Simulation summary

Ag2ZnSe4 (I4_1/a, #88)
functional: r²SCAN
volume per atom: 22 A^3/atom